First-principles data

orthorhombic Ag3 Cr1 Te4 [Ima2] was studied in HSE, where its net magnetization equals 0.31 μ_B/atom.

Within TM, hcp Co [P63/mmc] (-1.6% uniaxial strain along [1-100]) (remark: doubtful) is found to have an average Fermi velocity of 3.463 10⁵ m/s.

rhombohedral Ag1 I1 Ni2 O6 [R3] was studied in r²SCAN (remark: not the ground state), where its elastic stiffness coefficient c44 equals 29.39 GPa, its highest spin moment of any atom equals 1.698 μ_B, its Poisson's ratio ν_H in the Hill approximation equals 0.365, its isotropic aggregate V_P equals 5.535 km/s, its polycrystalline shear wave velocity equals 2.553 km/s and its elastic-constant Debye temperature T_D equals 379.2 K.

monoclinic Ag1 O3 Se1 [P21/m] (on the lattice of AgTeO3) was studied in EV93, where its electron effective mass m* equals 2.86 m_e.